With HSE06 (on a learned potential's structures, which DFT didn't relax again where its forces were small, with any size correction from that potential's own relaxations, and in HSE06's lattice), we obtain for pyrochlore Nd$_{2}$Ti$_{2}$O$_{7}$ (ion: Cu, by: interstitial, directions: 1) a migration barrier for interstitial Cu along the easiest path, by HSE06 of 1.43 eV. Calculations on V$_{2}$O$_{5}$·3H$_{2}$O (space group P1) with r2SCAN meta-GGA yield a net moment of 0.00 μB per atom. Calculations on the (10$\bar{2}$) facet of HgNb$_{7}$S$_{16}$ (space group P2/c) with r2SCAN+rVV10 yield a work function of 5.75 eV. Calculations on CaZn$_{15}$S$_{16}$ (space group P3m1) with r2SCANh yield an energy of formation of -1.07 eV per atom. With r2SCAN+rVV10, we obtain for the (30$\bar{3}$1) facet of YGa$_{3}$Te$_{6}$ (space group P$\bar{3}$1c) a surface energy of 0.34 J/m². Calculations on the (010) facet of K$_{2}$S$_{2}$O$_{7}$ (space group C2/c) with r2SCAN meta-GGA yield a surface energy of 0.22 J/m². With r2SCAN meta-GGA, we obtain for the (50-2) surface of LiAl5Sb4Te2 (space group C2) a surface energy of 0.52 J/m². Calculations on the (210) facet of Li$_{3}$SbSe$_{4}$ (space group Pna2$_{1}$) with r2SCAN+rVV10 yield a surface energy of 0.36 J/m². Calculations on the (011) facet of CaCdHf$_{2}$O$_{6}$ (space group Pmc2$_{1}$) with r2SCAN meta-GGA yield a surface energy of 1.40 J/m². Calculations on Mg$_{4}$InO$_{4}$N (space group I4/m) with HSE06 hybrid DFT yield an energy of formation of -2.08 eV per atom. Calculations on M'-HoTaO$_{4}$ with r2SCAN meta-GGA yield a density of 9.40 g/cm³ and an energy above competing phases of -69 meV/atom. With r2SCAN meta-GGA, we obtain for RbCuMo2O8 (space group P-3) a shear modulus of 19 GPa and a Young's modulus of 42 GPa.